r2SCAN meta-GGA gives the (100) surface plane of C1 Hf1 Ti2 (space group Cmmm, no. 65) (film thickness 9.2 Å) a specific surface energy of 1.98 J/m2.

AM05 gives the (001) surface plane of O1 Si1 Sr3 (space group Pnma, no. 62) (film thickness 3.5 Å) (remark: doubtful: it includes the strain energy of another functional's geometry) a specific surface energy of 0.84 J/m2.

HSE06 hybrid DFT gives the (100) surface plane of Al1 As5 B1 Ga3 (space group Imm2, no. 44) (film thickness 7.7 Å) a valence band maximum below the vacuum level of 5.22 eV.

GGA-PBEsol gives a neutral P vacancy in Sc2PAs (space group R-3m) (28-atom cell, from the pure elements) a defect formation enthalpy ΔH_f of 3.19 eV.